Computed values

V3Cu2 (space group I4/mmm, tetragonal); r2SCAN+rVV10; density of states within about 0.4 eV of the Fermi energy 0.718 states/eV per atom
Sn2Sb3O10 (space group C2/m, monoclinic); LDA (remark: doubtful: the average over energy may be far from the value at the Fermi level itself, and can even change the other way); density of states within about 0.4 eV of the Fermi energy 0.191 states/eV per atom
beta-cobalt aluminide; HSE06; density of states within about 0.4 eV of the Fermi energy 0.225 states/eV per atom
ZrTi3Pd12 (space group P4/mmm, tetragonal), neutral Pd vacancy defect (Vac_Pd) (site 2 of 5), 32-atom cell; v2-sregTM; density of states within about 0.4 eV of the Fermi energy 0.833 states/eV per atom
CaPdAl6 (space group P4/mmm, tetragonal); r2SCAN+SOC; density of states within about 0.4 eV of the Fermi energy 0.267 states/eV per atom
CoAgCu6 (space group P4/mmm, tetragonal), Ni dopant on a Co site (Ni_Co), 1 in 4; optPBE-vdW; density of states within about 0.4 eV of the Fermi energy 0.580 states/eV per atom; DOS spin polarization near EF -44.16 %; net spin magnetic moment per cell 3.071 Bohr magnetons; highest spin moment of any atom 1.196 Bohr magnetons
LiTcF6 (space group Fm-3m), neutral Li vacancy, 32-atom cell; r²SCAN; density of states within about 0.4 eV of the Fermi energy 1.004 states/eV per atom
TaSn2 (space group P3212); HSE06; density of states within about 0.4 eV of the Fermi energy 0.349 states/eV per atom
CsCl-type CoGa, Rh dopant on a Ga site (Rh_Ga), 1 in 16; MS-PBEl; density of states within about 0.4 eV of the Fermi energy 0.644 states/eV per atom
Ca2Zn2CuAl (space group Cmcm); HSE06; density of states within about 0.4 eV of the Fermi energy 0.380 states/eV per atom
MgAuP (space group P3m1); rSCAN; density of states within about 0.4 eV of the Fermi energy 0.187 states/eV per atom
ZrNbSb (space group Pnma, orthorhombic), neutral Nb vacancy defect (Vac_Nb), 24-atom cell; SOGGA11; density of states within about 0.4 eV of the Fermi energy 0.524 states/eV per atom
silver indium selenide (AgInSe2) (space group R-3m, rhombohedral), Sn dopant on an In site (Sn_In), 1 in 7; HSE06; density of states within about 0.4 eV of the Fermi energy 0.092 states/eV per atom
Zr5Si2As (space group Fmmm), neutral Si interstitial, 32-atom cell; HSE06; density of states within about 0.4 eV of the Fermi energy 0.525 states/eV per atom
Ni15SiAl16 (space group Fm-3m, cubic); HSE03; density of states within about 0.4 eV of the Fermi energy 0.276 states/eV per atom
MnAu5Cu (space group P4/mmm, tetragonal); MS-PBEl; density of states within about 0.4 eV of the Fermi energy 0.261 states/eV per atom; highest spin moment of any atom 4.312 Bohr magnetons
Hf2Pt3Se5Te5 (space group Cm, monoclinic), As dopant on a Se site (As_Se) (site 1 of 5), 1 in 10; r²SCAN; density of states within about 0.4 eV of the Fermi energy 0.165 states/eV per atom
FeNiGa2 (space group P4/mmm, tetragonal), Al dopant on a Ga site (Al_Ga), 1 in 16; r2SCAN+rVV10; density of states within about 0.4 eV of the Fermi energy 0.448 states/eV per atom
Co2NiAu6Ga6 (space group R3, rhombohedral); vdW-DF-cx; density of states within about 0.4 eV of the Fermi energy 0.612 states/eV per atom
Zr2Ni2Au (space group P4/mbm, tetragonal), Ti dopant on a Zr site (Ti_Zr), 1 in 12; PBEsol; density of states within about 0.4 eV of the Fermi energy 0.710 states/eV per atom
Sc2Pt3CuSi4 (space group P-4m2, tetragonal), neutral Sc antisite on the Pt site (Sc_Pt) (5-fold site), 40-atom cell; r2SCAN+D3(BJ); density of states within about 0.4 eV of the Fermi energy 0.410 states/eV per atom
Ti3Nb2Ge3 (space group P63/mcm, hexagonal); r2SCAN+SOC; density of states within about 0.4 eV of the Fermi energy 0.672 states/eV per atom
TaTiAl2 (space group P4/mmm, tetragonal); BEEF-vdW; density of states within about 0.4 eV of the Fermi energy 0.674 states/eV per atom
Sc3HfCo4 (space group Pmmm), neutral Sc-on-Hf antisite, 32-atom cell; PBEsol; density of states within about 0.4 eV of the Fermi energy 0.562 states/eV per atom; DOS spin polarization near EF 16.57 %; net spin magnetic moment per cell 4.151 Bohr magnetons; highest spin moment of any atom 0.443 Bohr magnetons
Y4Co3Zn (space group Pmm2, orthorhombic), neutral Zn antisite on the Co site (Zn_Co) (site 2 of 3), 32-atom cell; r²SCAN; density of states within about 0.4 eV of the Fermi energy 0.806 states/eV per atom; DOS spin polarization near EF -28.19 %; net spin magnetic moment per cell 5.568 Bohr magnetons; highest spin moment of any atom 1.537 Bohr magnetons
In4NAs2Sb (space group R3m, rhombohedral), neutral N antisite on the As site (N_As) (site 1 of 2), 32-atom cell; BEEF-vdW; density of states within about 0.4 eV of the Fermi energy 0.159 states/eV per atom
RuIr6Ga (space group P4/mmm), neutral B interstitial, 32-atom cell; MS1; density of states within about 0.4 eV of the Fermi energy 0.622 states/eV per atom
InGaSb2 (space group C222, orthorhombic), Zn dopant on an In site (Zn_In) (site 2 of 2), 1 in 9; r²SCAN (remark: doubtful: the cells may differ in a second way, such as a distortion that only some of them made, so their differences needn't come from the stated change); density of states within about 0.4 eV of the Fermi energy 0.399 states/eV per atom
La3BiSe2 (space group P-3m1, trigonal), S dopant on a Se site (S_Se), 1 in 8; rVV10; density of states within about 0.4 eV of the Fermi energy 0.537 states/eV per atom
Y3C (space group Immm, orthorhombic), Zr dopant on an Y site (Zr_Y) (site 1 of 2), 1 in 27; r²SCAN; density of states within about 0.4 eV of the Fermi energy 1.006 states/eV per atom
ZrFeNi4 (space group F-43m, cubic), Pt dopant on a Ni site (Pt_Ni), 1 in 16; AM05; density of states within about 0.4 eV of the Fermi energy 1.141 states/eV per atom; DOS spin polarization near EF -57.37 %; net spin magnetic moment per cell 15 Bohr magnetons; highest spin moment of any atom 2.835 Bohr magnetons
NbW3Se7Te (space group P3m1, trigonal), P dopant on a Se site (P_Se) (site 4 of 7), 1 in 21; LDA; density of states within about 0.4 eV of the Fermi energy 0.266 states/eV per atom